ZrAg5Sn2 (space group Pmm2) (+2% biaxial strain in the (100) plane, other dimensions held) was studied in DFT-PBEsol, where its density of states within about 0.2 eV of the Fermi level equals 0.456 states/eV per atom, its energy relative to the unstrained cell equals 10.01 meV/atom and its mean in-plane stress, positive in tension equals 4.014 GPa.

Within DFT-PBEsol, TiVO₄ (space group Pc) (shear strain of +3.38% between the [001] and [010] directions) is found to have a net magnetic moment of 0.17 μB per atom.

Within DFT (LDA), Ca6SnGeO2 (space group P4/mmm) (-1.2% biaxial strain in the (001) plane) is found to have an energy relative to the unstrained cell of 2.676 meV/atom and a mean in-plane stress, positive in tension of -1.857 GPa.

Within HSE06@PBE, InAl2N3 (space group Cmc21) (+1.5% uniaxial strain along [001]) is found to have a calculated smallest direct gap of 2.593 eV.

Within DFT (LDA), Ti₂CoCu (space group P4/mmm) (+1% equibiaxial strain in (100)) is found to have a net magnetic moment of 0.00 μB per atom.

Co7PtPd6 (space group P4/mmm) (at 8 GPa) was studied in WC, where its density of states within about 0.4 eV of the Fermi level equals 1.173 states/eV per atom, its spin polarisation near the Fermi level equals -68.21 % and its largest spin moment on one atom equals 1.865 μB.

K₂HgO₂ (space group I4/mmm) (+1% strain applied along the [110] axis) was studied in DFT-PBEsol (remark: without LO-TO splitting), where its highest zone-center phonon frequency equals 616 cm⁻¹.

Pd₂LiAg₃H₄ (space group Amm2) was studied in PET-OMat-S (machine-learned potential), where its shear modulus (Hill average) equals 19.07 GPa and its Young's modulus (Hill average) equals 52.90 GPa.